Computed values

AgGaSeS in Cc
functional: strained cells' levels (r²SCAN, without spin-orbit coupling)
holes' deformation potential: 2.3 eV

Mg₄TiN₄ in P-1
functional: strained cells' levels (r²SCAN, without spin-orbit coupling)
holes' deformation potential: 2.6 eV

SrSCl in Immm
functional: strained cells' levels (r²SCAN, without spin-orbit coupling)
holes' deformation potential: 1.4 eV

Al₂SbAs in I-42d
functional: strained cells' levels (r²SCAN, without spin-orbit coupling)
holes' deformation potential: 2.0 eV

Zn₃In₂Te₆ in C2, temperature: 900, bands: hse06, carriers: holes, doping: 19
functional: strained cells' levels (r²SCAN, without spin-orbit coupling)
holes' deformation potential: 2.0 eV

Na2AuP in Cmcm
functional: strained cells' levels (r²SCAN, without spin-orbit coupling)
holes' deformation potential: 2.3 eV

Ge₂TeS₂ in Cc
functional: strained cells' levels (r²SCAN, without spin-orbit coupling)
holes' deformation potential: 1.9 eV

LaAgOTe in P4/nmm, temperature: 900, bands: hse06, carriers: holes, doping: 19
functional: strained cells' levels (r²SCAN, without spin-orbit coupling)
holes' deformation potential: 2.7 eV

chalcopyrite MgSnAs₂
functional: strained cells' levels (r²SCAN, without spin-orbit coupling)
holes' deformation potential: 1.7 eV

PbTeO3 in P41
functional: strained cells' levels (r²SCAN, without spin-orbit coupling)
holes' deformation potential: 2.2 eV

chalcopyrite-type CuPN₂
functional: strained cells' levels (r²SCAN, without spin-orbit coupling)
holes' deformation potential: 1.0 eV

epsilon-InSe
functional: strained cells' levels (r²SCAN, without spin-orbit coupling)
holes' deformation potential: 2.8 eV

Sr₂CaBN₃ in P4/mmm
functional: strained cells' levels (r²SCAN, without spin-orbit coupling)
holes' deformation potential: 2.9 eV

MgZnS2 in Pna21, temperature: 900, bands: hse06, carriers: holes, doping: 19
functional: strained cells' levels (r²SCAN, without spin-orbit coupling)
holes' deformation potential: 2.0 eV

K₂PtO₂ in Immm
functional: strained cells' levels (r²SCAN, without spin-orbit coupling)
holes' deformation potential: 1.4 eV

CdI2-type SiS2 in P-3m1
functional: strained cells' levels (r²SCAN, without spin-orbit coupling)
holes' deformation potential: 4.1 eV

CuAlGeSe₄ in I-4
functional: strained cells' levels (r²SCAN, without spin-orbit coupling)
holes' deformation potential: 1.3 eV

Mg₄ZnSe₅ in R3m
functional: strained cells' levels (r²SCAN, without spin-orbit coupling)
holes' deformation potential: 2.4 eV

Ba₃AlP₃ in Cmce, temperature: 600, bands: hse06, carriers: holes, doping: 19
functional: strained cells' levels (r²SCAN, without spin-orbit coupling)
holes' deformation potential: 1.9 eV

RaTa₈O₁₄ in Pbam, temperature: 600, bands: hse06, carriers: holes, doping: 19
functional: strained cells' levels (r²SCAN, without spin-orbit coupling)
holes' deformation potential: 1.4 eV

Cu₂Al₂Se₃S in C2
functional: strained cells' levels (r²SCAN, without spin-orbit coupling)
holes' deformation potential: 0.7 eV

MgSb₂Te₄ in R-3m
functional: strained cells' levels (r²SCAN, without spin-orbit coupling)
holes' deformation potential: 5.4 eV

Y2SeS2 in Immm
functional: strained cells' levels (r²SCAN, without spin-orbit coupling)
holes' deformation potential: 2.3 eV

La₂HgS₄ in C2/m
functional: strained cells' levels (r²SCAN, without spin-orbit coupling)
holes' deformation potential: 1.1 eV

TeSe in P1
functional: strained cells' levels (r²SCAN, without spin-orbit coupling)
holes' deformation potential: 2.7 eV

Bi₄Te₃Se₃ in R3m, temperature: 600, bands: hse06, carriers: holes, doping: 19
functional: strained cells' levels (r²SCAN, without spin-orbit coupling)
holes' deformation potential: 4.4 eV

chalcopyrite BeSnP₂
functional: strained cells' levels (r²SCAN, without spin-orbit coupling)
holes' deformation potential: 2.4 eV

NaZn₂GaTe₄ in I-42m
functional: strained cells' levels (r²SCAN, without spin-orbit coupling)
holes' deformation potential: 1.1 eV

La₃BiS₆ in P2₁/m, temperature: 900, bands: hse06, carriers: holes, doping: 19
functional: strained cells' levels (r²SCAN, without spin-orbit coupling)
holes' deformation potential: 1.2 eV

PSe₂ in P2₁
functional: strained cells' levels (r²SCAN, without spin-orbit coupling)
holes' deformation potential: 1.0 eV

AgCuAl₂S₄ in I-4, temperature: 600, bands: hse06, carriers: holes, doping: 19
functional: strained cells' levels (r²SCAN, without spin-orbit coupling)
holes' deformation potential: 0.3 eV

CdZn₃S₄ in Pmn2₁
functional: strained cells' levels (r²SCAN, without spin-orbit coupling)
holes' deformation potential: 1.8 eV